{"formula": "intermetallic LaCo2", "sg": "P6/mmm, No. 191", "case": "(11-20) surface, film thickness 9.7 Å", "xc": "HISS", "remark": "doubtful: the cells may be in different spin or electronic states, so their differences needn't come from the stated change", "net magnetization [μB per atom]": 0.95}